LDA predicts that a tin substitutional on indium ($\mathrm{Sn_{In}}$) (site 1 of 2) in In$_{2}$Al$_{4}$P$_{5}$As (space group #156) (25% Sn) (remark: doubtful) has a M$_{tot}$ per cell of 0.222 μB and a largest local magnetic moment (spin contribution) of 0.041 μB.